Simulation summary

At the r²SCAN+rVV10 with HSE06 band edges level, a TmTl (100) [Pm-3m] contact on CuInS2 (110) [I-42d] (remark: this method failed a lab check: a barrier's change between two metals on one substrate; 4f levels left out) shows an electron barrier of 0.0488 eV and a hole barrier of 1.14 eV.